First-principles data

In7GaAsSb7 (Cm), neutral As-on-In antisite (site 7 of 7), 48-atom cell by DFT-LDA (remark: doubtful) => net spin moment of the cell 0.444 μB, largest spin moment on one atom 0.101 μB
AgSCO<sub>3</sub>F<sub>3</sub> (R-3, no. 148), atomically thin sheet, number of layers: 1 by TASK => ionization potential 6.91 eV
Ba<sub>2</sub>Ir<sub>2</sub>BGe<sub>2</sub> (C2/m, no. 12), (010) surface plane, film thickness 4.3 Å by HSE06 hybrid DFT => computed band gap 0.00 eV
KAuTe<sub>2</sub> (P4/mbm, no. 127), (100) surface plane, film thickness 16.1 Å by WC => ionization potential 5.10 eV
BiTeSe<sub>4</sub> (P2/m, no. 10), atomically thin sheet, 4 ML by r2SCAN+D3(BJ) => mean distance to the nearest neighbour 2.811 Å, height between the outermost atoms 21.75 Å, mean spacing of the layers 6.115 Å
Co<sub>3</sub>Pd<sub>2</sub>Ni<sub>3</sub> (R3m, no. 160), (11-20) surface plane, film thickness 6.4 Å by N12 => work function 4.19 eV
La<sub>4</sub>Ti<sub>3</sub>O<sub>12</sub> (R-3, no. 148), tellurium atom occupying a titanium lattice site (Te<sub>Ti</sub>) (site 1 of 2), substituted fraction x = 1/6 by HSE06 hybrid DFT => substitution energy 9.09 eV
TaS5 (P21/m) by rVV10 (remark: without LO-TO splitting) => top optical phonon 494 cm⁻¹
Ta<sub>4</sub>W<sub>5</sub> (I4/mmm, no. 139), (101) surface plane, film thickness 9.1 Å by r2SCAN meta-GGA => surface energy 3.53 J/m²
LaVO<sub>3</sub> (R-3c, no. 167), zirconium atom occupying a lanthanum lattice site (Zr<sub>La</sub>), substituted fraction x = 1/6 by optPBE-vdW (remark: not the ground state) => density of states within about 0.4 eV of the Fermi level 0.439 states/eV per atom, spin polarisation near the Fermi level 89.39 %, net spin moment of the cell 13 μB, largest spin moment on one atom 2.039 μB
YAgAl (P31m, no. 157) by MVS => density of states within about 0.4 eV of the Fermi level 0.506 states/eV per atom
LaZn<sub>2</sub>GaGe (P4/nmm, no. 129), neutral germanium-on-gallium antisite (Ge<sub>Ga</sub>), relative to the pure elements, supercell of 40 atoms by r2SCAN meta-GGA => defect formation energy 0.41 eV
tau-MnAl (P4/mmm), Ge substituting for Al, 1 in 16 by r2SCAN meta-GGA (remark: doubtful: the k-mesh, or the interpolation on it, may be too coarse) => change in volume per atom 0.973 %
Al4As3Sb (I212121), neutral H interstitial, 32-atom cell, from the pure elements by BEEF-vdW (remark: doubtful: it includes the strain energy of another functional's geometry) => defect formation energy 2.03 eV
ordered Cd<sub>0.25</sub>Zn<sub>0.75</sub>Se (Amm2, no. 38), antimony atom occupying a selenium lattice site (Sb<sub>Se</sub>) (next to 2 Cd and 2 Zn), substituted fraction x = 1/16 by MACE-MPA-0 (machine-learned potential) => substitution energy 2.12 eV
KGeF<sub>3</sub> (P2<sub>1</sub>/m, no. 11), neutral fluorine monovacancy (V<sub>F</sub>) (4-fold site), relative to the pure elements, supercell of 30 atoms by HSE06 hybrid DFT (remark: doubtful: it includes the strain energy of another functional's geometry) => defect formation energy 5.13 eV